Computed values

crystal	symmetry	system	theory	remark	result
TiCoCu	Imma	-	optB88-vdW	-	density of states within about 0.2 eV of the Fermi level 1.109 states/eV per atom
WC-type VN	P-6m2	+1% uniaxial strain parallel to [1-100]	rSCAN	doubtful	density of states within about 0.2 eV of the Fermi level 0.107 states/eV per atom
Al4TeSeS2	Fmm2	-	DFT-LDA	-	density of states within about 0.2 eV of the Fermi level 0.098 states/eV per atom
Pb2HfRuO6	I4mm	-	DFT (PBE)	-	density of states within about 0.2 eV of the Fermi level 0.286 states/eV per atom; spin polarisation near the Fermi level -94.02 %; largest spin moment on one atom 1.042 μB
CoPtNi2	Pmmm	-	DFT (r2SCAN)	-	density of states within about 0.2 eV of the Fermi level 0.950 states/eV per atom; mean Fermi velocity 3.178 10⁵ m/s; spin polarisation near the Fermi level -66.58 %; largest spin moment on one atom 2.012 μB
NbO2	I41/amd	-	DFT (r2SCAN)	-	density of states within about 0.2 eV of the Fermi level 0.239 states/eV per atom; energy relative to the C2/m structure 26.82 meV/atom
NiAs-type MoN	P63/mmc	at p = 7.5 GPa	r2SCAN+rVV10	-	density of states within about 0.2 eV of the Fermi level 0.442 states/eV per atom; mean Fermi velocity 7.323 10⁵ m/s
NbWO4	Cm	-	DFT (PBE)	-	density of states within about 0.2 eV of the Fermi level 0.339 states/eV per atom